Simulation summary

MgCd3Br8 in R-3m, no. 166; r2SCAN+rVV10; mean Bader atomic volume of magnesium: 6.0 Å³; mean Bader atomic volume of cadmium: 16.8 Å³; mean Bader atomic volume of bromine: 35.2 Å³
Sr3Rh4Pb13 in Pm-3n, no. 223; DFT (r2SCAN); calculated band-gap energy (incl. SOC): 0.00 eV
Ta3FeAl2C in Fd-3m, no. 227; DFT (r2SCAN); volume per atom: 14 A^3/atom
CaMnRuGe2 in I-4m2, no. 119; DFT (r2SCAN); normalized volume derivative of the magnetic moment, (V/M)(dM/dV): 0.73; bulk modulus under hydrostatic loading: 95.4 GPa
RhPd4Pt3 in Pmm2, no. 25; DFT (r2SCAN); volume per atom: 15 A^3/atom
CsRe3Se4Br2 in P21/c; r2SCAN+rVV10 shifted to the HSE06 gap; static index of refraction (electronic only): 2.71; electronic dielectric constant: 7.36; n at 589 nm: 3.02; birefringence in the long-wavelength limit: 0.160; birefringence at 589 nm: 0.311; threshold energy for direct absorption of 1 per micrometer: 2.41 eV
KNaCuBr4 in P-1, no. 2; hybrid DFT (HSE06); calculated band gap: 1.8 eV
NiPdPt2 in P4/mmm, no. 123; DFT (r2SCAN); 450 nm reflectance: 64 %; 550 nm reflectance: 71 %; 633 nm reflectance: 75 %; 650 nm reflectance: 75 %
AgRhF4 in P2_1/c, no. 14; DFT (r2SCAN); energy spacing of the two uppermost valence bands: 0.44 eV
Ba2YbSbO6 in Fm-3m, no. 225; DFT (r2SCAN); K0: 147 GPa
scheelite-type BaMoO4 in I41/a; r2SCAN shifted to the HSE06 gap; static index of refraction (electronic only): 1.94; electronic dielectric constant: 3.76; n at 589 nm: 1.98; birefringence in the long-wavelength limit: 0.030; birefringence at 589 nm: 0.032; νd: 33
LaY2S3 in P-3m1, no. 164; DFT (r2SCAN); density of states at the Fermi level: 0.48 per eV per atom